Simulation summary

coherently strained AlAs on GaAs(001), As atom (bonded to 4 Al at 2.46 Å; 2.1 Å into the AlAs from the interface) in a stack by hybrid DFT (HSE06) (remark: one small model of the interface) → intrinsic-atomic-orbital (IAO) charge of As (ground state) -0.33 e
Al2O3/In0.5Ga0.5As(001) stack (As-terminated substrate), As atom (bonded to 2 Al at 2.50 to 2.63 Å, 1 Ga at 2.63 Å and 1 In at 2.79 Å; 1.0 Å into the In0.5Ga0.5As from the interface) in a stack by hybrid DFT (HSE06) (remark: one small model of the interface; the alloy is an ordered stand-in) → intrinsic-atomic-orbital (IAO) charge of As (ground state) -0.39 e